DFT results

formula; system; method; remark; ⁶⁷Zn NMR quadrupolar coupling parameter C_Q [MHz]
non-crystalline InGaZnO4 formed by cooling at 3 kelvin per picosecond; "Zn atom (bonded to 4 O and 1 H; to 4 O without the defect; 1.77 Å from the defect) at an O vacancy holding one H (charge +1; as H on metal; the missing O was bonded to 1 In, 1 Ga and 2 Zn; nearest metals Zn at 1.7 Å, Zn at 1.8 Å, Ga at 2.1 Å, In at 3.0 Å and Zn at 3.2 Å)"; LAK on r2SCAN geometries; "such values missed their lab check; a learned potential made the glass; includes a lasting rearrangement of the glass; the sign means little, as η is near 1"; 10.8